Calculated properties

When the band of the N-H stretch of NH2 bonded to Hf and Si (the higher in wavenumber of 2 such; one mode per cell) at the reacting site after the step N-H* + HfCl4 → N-HfCl3* + HCl on α-cristobalite SiO2(101) with 4.9 NH2 per nm² (1.6 nm² cell) is calculated with DFT (PBEsol) (remark: one of several forms of this termination; the product may have lower forms), the mean length of the bonds involved in the stretch is 1.027 Å.
When a Ga atom (neighbours O at 1.85, 1.86 and 1.87 Å; nearest metal Zn at 2.87 Å; 3.91 Å from the defect) with the most spin in its sphere at an O vacancy (charge +1; the missing O was bonded to 2 Ga and 1 Zn; nearest metals Ga at 2.3 Å, Zn at 2.7 Å, Ga at 3.2 Å, Ga at 3.3 Å and Zn at 3.5 Å) in amorphous InGaZnO4 is calculated with HSE06 on r²SCAN geometries (remark: not checked against measurements; a learned potential made the glass; this method's Ga and In couplings were 30 to 70% too small in two measured radicals; the isotropic part lacks core polarization; this form is never the stable one in HSE06), the ⁶⁹Ga Fermi-contact hyperfine constant is 1369 MHz, the smallest-magnitude principal value of the ⁶⁹Ga hyperfine tensor is 1302 MHz, the ⁶⁹Ga hyperfine coupling A_yy (intermediate-magnitude principal value) is 1303 MHz and the principal value of A(⁶⁹Ga) with the largest magnitude is 1503 MHz.
We ran rev-vdW-DF2 on AlF2* → AlF* + F* on Mo(111) and found that its breaking Al-F bond distance at the TS is 2.55 Å, its magnitude of the imaginary vibrational wavenumber at the saddle point, slab kept rigid is 102 cm⁻¹, its net atomic Bader charges summed over the adsorbate in the transition state is -0.35 e and its ZPE correction to E_a,fwd is -0.02 eV.
When HfF4 on 1 ML fcc-site H preadsorbed on Ru(0001) (molecular adsorption, coverage 0.99 nm⁻²) is calculated with r²SCAN+rVV10 (remark: not checked against measurements), the adsorption energy, negative when adsorption is favourable is -0.44 eV.